First-principles data

Task: estimate the GGA-PBEsol result for Zr3C2S (No. 194).
Answer: lowest optical phonon frequency at Γ (imaginary shown as negative) 77.27 cm-1, phonon-limited basal-plane resistivity at 300 K 15.39 uOhm cm, ρph(300 K) along c 27.56 uOhm cm, electron-phonon coupling constant λ 0.158 and electronic mean free path ℓ at 300 K 18.15 nm

Task: estimate the GGA-PBEsol result for NbWSiN (No. 25).
Answer: average DOS within approximately ±0.2 eV of the Fermi level 0.385 states/eV per atom, Fermi-surface average of vF 4.685 10⁵ m/s, VRH shear modulus G 94.44 GPa, E_VRH 251.8 GPa, direction-averaged Drude plasma frequency 4.509 eV and orientation-averaged ρλ product 15.15 10⁻¹⁶ Ω m²

Q: What does CHGNet 0.3.0 (machine-learned potential) give for delafossite CoPtO2?
A: The lowest optical phonon frequency at Γ (imaginary shown as negative) is 80.76 cm-1.

Q: What does GGA-PBEsol give for In2Zr3Si (No. 123)?
A: The enthalpy of formation is -0.5 eV atom⁻¹.

Task: estimate the PET-MAD-S 1.6 (machine-learned potential) result for CuLaBaS2Te (No. 63).
Answer: enthalpy of formation -1.9 eV atom⁻¹

Task: estimate the GGA-PBEsol result for Rb5AgSOTe (P4mm).
Answer: lowest optical phonon frequency at Γ (imaginary shown as negative) 30.98 cm-1, average high-frequency dielectric constant 3.378 and n_avg (long-wavelength limit, mean over directions) 1.838

Q: What does optB88-vdW give for CuBaAs2 (No. 166)?
A: The average DOS within approximately ±0.2 eV of the Fermi level is 0.608 states/eV per atom.

Task: estimate the PET-OMAD-S+D3(BJ) (machine-learned potential) result for HfAg2Br4Cl2 (No. 12).
Answer: enthalpy of formation -1.2 eV atom⁻¹

Q: What does r2SCAN+rVV10 give for Hg4SSe3 (Pm)?
A: The enthalpy of formation is -0.2 eV atom⁻¹.

Task: estimate the GGA-PBEsol result for In2ScRbI6 (No. 146).
Answer: Debye temperature from elastic constants 68.12 K

Q: What does r²SCAN give for Li2LaNaCl6 (No. 146)?
A: The enthalpy of formation is -2.3 eV atom⁻¹.

Q: What does PET-MAD-S 1.6 (machine-learned potential) give for AgMgTi4Zr6 (No. 139) (remark: doubtful: it relaxed to a cell whose proportions differ from the given one's by over 8%)?
A: The atomic volume is 21 Å3/atom.